- Cu$_{2}$SbFe$_{3}$O$_{8}$ [R-3m, rhombohedral]: PBE+U heat of formation -1.46 eV per atom